Calculated properties

formula, symmetry, system, theory, remark, result
2H-WS2, P63/mmc, "S-site Cl next to S-site N (Cl_S–N_S), 2H polytype, lattice parameters from experiment, C3v defect in the 0 charge state", r²SCAN, -, mean N–W distance (defect N to 3 W neighbours) 1.998 Å; total spin moment m_spin 0 μB
the gas-phase reaction SiCl3(CH2CH2CH3) + Si(OH)(CH3)(OSiH3)2 → Si(CH3)(OSiH3)2(OSiCl2(CH2CH2CH3)) + HCl, -, second reactant: a molecular model of a silanol beside a methyl; surface modeled: a low-k organosilicate, ωB97M-V//ωB97X-D3(BJ), -, Eckart tunnelling factor κ at 100 °C for the highest TS 1; Eckart tunnelling factor κ at 200 °C for the highest TS 1; Eckart tunnelling factor κ at 300 °C for the highest TS 1; Eckart tunnelling factor κ at 400 °C for the highest TS 1
"chlorinated m-HfO2(-111), Cl areal density 9.2 × 10¹⁴ cm⁻²", -, "reaction Hf* + 4 Cl* + 2 C2H6(g) → Hf vacancy + HfCl2(C2H5)2(g) + 2 HCl(g) at a top Hf atom (originally bonded to 4 O and 3 Cl), A = 1.31 nm² per surface cell", rev-vdW-DF2//r2SCAN+rVV10, r2SCAN+rVV10 missed its lab check on which materials etch; includes the strain of a crowded layer; may include a rearrangement of the surface, "overall reaction energy, normalized per atom removed 5.07 eV"
gaseous Ti(OH)4, -, name: tetrahydroxotitanium, ωB97X-D3(BJ), -, q_Hirshfeld(Ti) 0.69 e; partial charge per OH ligand by Hirshfeld partitioning -0.17 e
Ge dangling bond back-bonded to three Ge atoms near the GeO2/Ge(001) interface, -, "0.9 Å into the Ge from interface 1, total charge 0, reaction: Ge• + HF → Ge-F + H", r²SCAN, one path at one site in one model; may include a change elsewhere in the stack; the end is hardly a minimum; not checked against measurements, energy of the reaction-path end point relative to the neutral dangling bond and HF at infinite separation 1.51 eV
tantalum impurity at the Σ5 (310)[001] symmetric tilt boundary in fcc copper, -, "replacing Cu, 1.24 solute atoms per nm²", PBEsol + Landauer transport, the same calculation in r2SCAN missed its lab check on pure metals' clean boundaries; may not be converged, solute contribution to the specific grain boundary resistance 0.206 fΩ m²; specific resistance 0.357 fΩ m²; R̄ 29.1 %; specific Landauer conductance (per unit area) 0.8137 ×10¹⁵ S/m²
reaction SiH3(OH)(g) + e⁻ → SiH2(OH)⁺(g) + H(g) + 2e⁻, -, -, ωB97M-V//ωB97X-D3(BJ), not checked against measurements, thermochemical threshold at 0 K 11.12 eV
amorphous form of In2O3, -, "O atom (bonded to 3 In; 2.65 Å from the defect) at interstitial H (charge +1; as a hydroxyl; nearest metals In at 2.6 Å, In at 2.6 Å, In at 2.7 Å, In at 3.1 Å and In at 3.3 Å)", LAK on r2SCAN geometries, such values missed their lab check; a learned potential made the glass, ¹⁷O QCC (C_Q) 4.48 MHz